rev-vdW-DF2 run on bilayer of HfSSe (S-Hf-Se from the bottom) on GaSe in AbbA AbC stacking, stacking order: bottom → top, anions: uppercase, in-plane lattices: strained to match (remark: not checked against measurements; sensitive to the choice of valence shells) finished: energy relative to AbbA BcA stacking = 67.26 meV per unit cell, interlayer spacing between the facing atomic planes = 3.656 Å